| formula | space group | functional | remark | excess enthalpy over a mechanical mixture of Pm3̄m BeTi and Pm3̄m RuTi [meV atom⁻¹] |
|---|---|---|---|---|
| BeRu3Ti4 | Im-3m | r2SCAN | doubtful: it includes the strain energy of another functional's geometry | 20.64 |